Computed values

zirconium diboride in P6/mmm, #191, substitutional Li on the Zr site (Li_Zr), rich limits set by the pure elements or spontaneous vacancies, ignoring other compounds by DFT-r2SCAN (remark: not checked against measurements; may not be converged with the cell's size) → dissolution energy of Li from bulk Li (Zr-rich) 2.95 eV, dissolution energy of Li from bulk Li (B-rich) -0.25 eV
single Ni atom adsorbed on Cu(110) by r2SCAN+rVV10 → energy change when the adatom swaps with a surface atom -0.214 eV
gas-phase dissociation CoCp(NMe3)⁻ (in loosely held pieces) → CoCp⁻ + NMe3 by ωB97M-V//ωB97X-D3(BJ) (remark: not checked against measurements; a structure keeps a stray imaginary mode; the ion is at best metastable; a dipole-bound anion wouldn't show in this basis) → dissociation energy (T = 0 K) 0.12 eV
hafnia, knocked-on hafnium atom, monoclinic baddeleyite structure, axes a < b < c, β = 99°, bonded to 7 O, 192-atom cell at 0 K, kicked about 3° off [-100], 46° from pointing at a bonded neighbour, on a line that passes 0.9 Å from the O atom 3.4 Å ahead, one trajectory after a recoil of 46.9 eV by RPBE on r2SCAN geometries (remark: not checked against measurements) → stored energy E_stored of the displacement damage after structural relaxation 11.78 eV
oxygen vacancy with an added hydrogen atom near the interface of Al2O3 deposited on GaN(0001), 2.7 Å into the amorphous Al2O3 from interface 1, the Ga face, (0001), of GaN against Al2O3 by HISS (remark: one site in one model; a nearby site is lower; a lower state of another sort isn't counted; not checked against measurements) → detachment energy of hydrogen as a free atom, with the charge state staying at 0 1.85 eV
cubic lanthana in Ia-3, #206, Cl interstitial defect (Cl_i) by DD-RSH-CAM (remark: a lower state may be missing; the guest may have taken a host atom's site; this method missed its lab check on levels) → emission bandwidth at 300 K for electron capture by a center of charge 0 0.73 eV
amorphous SiO2 between TiN(001) electrodes with 1.7 more O per nm², added N atom (bonded to 2 Si at 1.64 to 1.67 Å and 1 Ti at 1.98 Å; 1.9 Å into the amorphous SiO2 from the electrode's outer plane) at N on O's site (1.9 Å into the amorphous SiO2 from the electrode's outer plane) in a stack by r2SCAN ΔSCF (remark: atoms' shifts narrowly missed their lab check; one small model of the interface) → N 1s BE (vs. E_F, calibrated to one measured line) 396.22 eV, N 1s XPS chemical shift from the mean line of the electrode interior in the defect-free stack -1.01 eV
gas-phase ligand substitution of RuCl2(CO)3 with SiH3N(CH3)2, giving Ru(N(CH3)2)Cl(CO)3 and releasing SiH3Cl by ωB97M-V//ωB97X-D3(BJ) (remark: not checked against measurements) → reaction enthalpy ΔH_r (298 K) 5.3 kJ/mol, Gibbs free energy of the products relative to the reactants at 100 °C and 1 bar 14.9 kJ/mol, Gibbs free energy of the products relative to the reactants at 200 °C and 1 bar 17.6 kJ/mol, Gibbs free energy of the products relative to the reactants at 300 °C and 1 bar 20.4 kJ/mol, Gibbs free energy of the products relative to the reactants at 400 °C and 1 bar 23.1 kJ/mol
SiHCl3(ads) → SiCl3(ads) + H(ads) on Si-terminated Mo3Si(110), PF3-precovered at 3.7 nm⁻², 1.35 nm² cell by harmonic transition-state theory on RPBE//rev-vdW-DF2 (remark: any barrier to entering the layer is left out; may be too fast, as any rise to the separated fragments isn't counted) → decadic logarithm of the reactive sticking coefficient at 300 °C in the absence of blocking by the layer -16.6
amorphous Hf2Si2O5N2, reaction Hf-N + HCl → Hf-Cl + H-N of one molecule with one Hf-N bond, at one 2.55 Å bond picked as typical, with the attacked Hf bonded to 3 N and 3 O, and the leaving N to 2 Si and 2 Hf at angles of 94°, 97° and 132° to the bond, in the product by r2SCAN+rVV10 (remark: a learned potential made the glass; other bonds change too; the molecule falls apart with no barrier; the attacked bond doesn't fully break) → atoms-in-molecules (AIM) charge on the Hf undergoing attack 2.52 e, AIM charge on the departing nitrogen atom -1.90 e, Bader charge of the chlorine from the molecule -0.70 e, QTAIM charge of the transferred H atom 0.39 e
reaction Mo(PF3)6(g) + 4 Si2Cl6(g) → MoSi2(s) + 6 SiCl4(g) + 6 PF3(g) by RPBE//rev-vdW-DF2 (remark: this method missed its lab check, putting depositions too far uphill) → ΔE_elec of reaction 0.00 eV, reaction Gibbs energy at 200 °C with all gaseous species at partial pressures of 1 bar -5.48 eV, reaction Gibbs energy at 300 °C with all gaseous species at partial pressures of 1 bar -6.50 eV, reaction Gibbs energy at 400 °C with all gaseous species at partial pressures of 1 bar -7.49 eV
Na at the Σ5 (310)[001] symmetric tilt grain boundary in bcc Mo, one solute atom per 0.78 nm² by DFT-PBEsol (remark: only its sign in r2SCAN was checked against measurements) → ΔW_sep per solute atom (Rice-Wang), solute at the most stable site of either fracture surface, negative for embrittlement -3.61 eV